Simulation summary

## SnGe$_{4}$Te$_{5}$(010) surface (space group Cm, no. 8), 6.3 Å film
r2SCAN+rVV10 results
remark: doubtful: it includes the strain energy of another functional's geometry
surface energy σ: 0.49 J m⁻²

## Pb4SnSSe4 (space group C2/m)
optB88-vdW results
remark: doubtful
harmonic mean of the directional hole effective masses: 0.115 m₀